formula	case	method	remark	O K-edge XAS peak cross-section (1st of 2 peaks) [Mb]	peak absorption cross section at the oxygen K edge (2nd peak out of 2) [Mb]
amorphous mixed oxide of indium, gallium and zinc in the atomic proportions 1:4:1	O atom (neighbours Ga at 1.80 Å (which has 4 O), Ga at 1.85 Å (4 O), Ga at 1.93 Å (5 O)), no defects, quench #7, broadening = 1 eV, energy calibrated to expt. ZnO peak	r²SCAN with a full core hole	not checked against measurements; a learned potential made the glass	1.36	0.49